Computed values

With SOGGA, we obtain for a (100) slab of orthorhombic CuInS$_{2}$ (space group Pnma) (19.2 Å thin film) an ionisation energy of 5.65 eV. When CuInS2 (I-42d) is measured, the ionisation energy is 5.05 eV.

With DFT-r2SCAN, we obtain for neutral antisite Zn on the Mo sublattice (Zn$_{\mathrm{Mo}}$) in hexagonal ZnMoN$_{2}$ (space group P6$_{3}$mc) (simulation box of 32 atoms) an average nearest-neighbor outward relaxation at the defect site of 0.062 angstrom and a maximum displacement of a host atom from its unrelaxed position of 0.150 angstrom.